{"formula": "cubic GaN", "case": "Pb substituting for Ga, sublattice concentration 1/16", "xc": "PBE", "a [Å]": 4.606, "avg. dopant–NN distance (4 neighbors) [Å]": 2.252, "relative change in volume per atom [%]": 3.784}
{"formula": "CdLi (001)", "sg": "Fd-3m", "case": "11.3 Å thick film", "xc": "LDA", "near-Fermi-level density of states (DOS, window half-width ≈ 0.2 eV) [states/eV per atom]": 0.330}
{"formula": "Mo2Nb (100)", "sg": "Fmmm", "case": "8.0 Å thick film", "xc": "PBE", "work function φ [eV]": 4.0}
{"formula": "Br2Cd3Cl2F2", "sg": "Fmmm", "xc": "PBE+D3", "remark": "doubtful: the cell and its end members may not have kept one structure", "mixing enthalpy with respect to I4/mmm Cd3F2Br4 and I4/mmm Cd3F2Cl4 [meV/atom]": -1.618}
{"formula": "Pb4S3SnTe2", "sg": "Cm", "xc": "rev-vdW-DF2", "a [Å]": 7.536, "length of lattice vector b [Å]": 4.351, "cell length c [Å]": 17.92}
{"formula": "BiO3Ru", "sg": "R3c", "xc": "r2SCAN", "theoretical bandgap energy [eV]": 0.0}
{"formula": "CCdSeZr (11-20)", "sg": "P3m1", "case": "8.0 Å thick film", "xc": "PBE", "ionization potential (IP) [eV]": 4.6}
{"formula": "AlGaSb2", "sg": "Cm", "xc": "PBE", "mean atomic volume [Å³/atom]": 24}
{"formula": "CNZr2", "sg": "Pmmm", "case": "O substituting for N, biaxially strained by +3% in the (100) plane ({110} in cubic notation), substituted fraction 1/8", "xc": "PBEsol", "near-Fermi-level density of states (DOS, window half-width ≈ 0.4 eV) [states/eV per atom]": 0.271}
{"formula": "Rb", "sg": "Im-3m", "case": "Sr on a lattice site, sublattice concentration 1/32", "xc": "r2SCAN", "a [Å]": 5.709, "avg. dopant–NN distance (8 neighbors) [Å]": 4.837, "relative change in volume per atom [%]": -1.852}
{"formula": "ZnCd3O4", "sg": "Pm-3m", "xc": "PBE", "remark": "doubtful", "near-Fermi-level density of states (DOS, window half-width ≈ 0.4 eV) [states/eV per atom]": 0.047}
{"formula": "InSb3Se3Te3", "sg": "Cm", "case": "nanosheet, 2-layer", "xc": "PBE+D3(BJ)", "average nearest-neighbor distance [Å]": 2.852, "thickness t measured between outermost atomic centres [Å]": 16.98, "average layer spacing d_avg [Å]": 9.682}
{"formula": "Ga4Se3Te", "sg": "P3m1", "case": "neutral Se-site vacancy (site 1 of 3), 32-atom supercell, referenced to the pure elements", "xc": "vdW-DF-cx", "remark": "doubtful: it includes the strain energy of another functional's geometry", "formation energy E_f [eV]": 3.0}
{"formula": "Hg3Mg5", "sg": "P63/mcm", "case": "Al substituting for Hg, sublattice concentration 1/12", "xc": "PBE", "a [Å]": 8.366, "cell length c [Å]": 5.817, "avg. dopant–NN distance (11 neighbors) [Å]": 3.046, "relative change in volume per atom [%]": -0.427}
{"formula": "IrNiSi2", "sg": "Pmn21", "case": "Pt substituting for Ni, Pt doping level: 25%", "xc": "r2SCAN", "near-Fermi-level density of states (DOS, window half-width ≈ 0.4 eV) [states/eV per atom]": 0.185}
{"formula": "thenardite-type Ag2O4S (010)", "case": "11.3 Å thick film", "xc": "LDA", "remark": "doubtful: it includes the strain energy of another functional's geometry", "surface formation energy [J/m2]": 0.6}
{"formula": "corundum-type O3Ti2 (0001)", "case": "4.6 Å thick film", "experiment": "O3Ti2 (R-3c): work function = 3.9 eV (single crystal, (10-12) face, UHV cleaved)", "xc": "PBE", "work function φ [eV]": 3.1}
{"formula": "CGeSi10", "sg": "P1", "xc": "r2SCAN", "a [Å]": 3.753, "length of lattice vector b [Å]": 7.491, "cell length c [Å]": 8.367}
{"formula": "Ba-122 (As2BaFe2)", "case": "(101) facet, 7.6 Å thick film", "xc": "PBE", "remark": "doubtful", "surface formation energy [J/m2]": 1.1}
{"formula": "SSeSn", "sg": "P3m1", "case": "nanosheet, 3-layer", "xc": "LDA", "energy of cleavage [J/m2]": 0.2}
{"formula": "CdTe2Zn", "sg": "P3m1", "xc": "r2SCAN", "formation energy [eV per atom]": -0.5}
{"formula": "YNbO4", "sg": "P2/c", "experiment": "YNbO4 (M fergusonite (monoclinic), C2/c): highest zone-centre phonon = 832 cm⁻¹ (Raman-active modes only, Raman spectroscopy)", "xc": "MACE-MPA-0 (machine-learned potential)", "remark": "without LO-TO splitting", "maximum zone-center phonon frequency (no LO-TO splitting) [cm⁻¹]": 756}
{"formula": "NbSi4Ti", "sg": "F222", "xc": "PET-OMat-S (machine-learned potential)", "shear modulus (VRH average) [GPa]": 116.3, "VRH Young's modulus [GPa]": 279.7}
{"formula": "NbS4Se2Sn2", "sg": "Cm", "xc": "PET-MAD-S 1.6 (machine-learned potential)", "remark": "doubtful: it includes the strain energy of another functional's geometry", "formation energy [eV per atom]": -0.6}